First-principles data

* monoclinic zirconium oxide (#14), Ca_Zr-Si_Zr associate, charge -1, spin 1/2, about C1 symmetry, nucleus: Zr with 7 O at 2.03 to 2.24 Å, 2.22 Å from the atom with the most spin: r²SCAN on HSE06 geometries (remark: this charge is never the stable one; the isotropic part is numerically unsure by about 3 MHz; the isotropic part lacks core polarization; in a test radical the isotropic part was over 25% off the all-electron value) isotropic hyperfine parameter a for zirconium-91 7.02 MHz